First-principles data

gaseous GeH2(CO), name: carbonyldihydridogermanium | ωB97X-D3(BJ) | zero-point energy 0.571 eV | lowest harmonic frequency 229 cm⁻¹ | maximum harmonic vibrational wavenumber 2210 cm⁻¹
gaseous Hf(OiPr)2, name: diisopropoxohafnium | ωB97X-D3(BJ) | zero-point energy 5.359 eV